According to DFT (PBEsol), Ru2CuAl (space group Pmm2) has a bulk resistivity at room temperature of 28 micro-ohm cm.
According to DFT (LDA), AgCuAl (space group P3m1) has a Debye characteristic temperature from elastic data of 317.4 K.
According to PET-OMAD-S (machine-learned potential), ordered Cd0.5Zn0.5Se (space group R3m) (remark: without LO-TO splitting) has a highest Γ-point phonon frequency of 210 cm-1.
According to LDA (VWN), MoAl5 (space group P6322) has a DOS within ~0.4 eV of EF of 0.201 states/eV per atom.
According to RPBE, rhombohedral potassium niobate (space group R3m) (-0.75% biaxial strain in the (0001) plane) has a theoretical lowest direct bandgap of 3.631 eV.
According to DFT (PBEsol), AgSn (space group P-3m1) has a theoretical E_gap of 0.0 eV.
According to DFT (PBEsol), GaAlN2 (space group P4/mmm) (-3% uniaxial strain along [001]) has a strain energy of 8.193 meV per atom and a σ (uniaxial, tension positive) of -10.17 GPa.
At the DFT (PBEsol) level, AuAg2In (space group P3m1) shows a bulk resistivity at room temperature of 6 micro-ohm cm.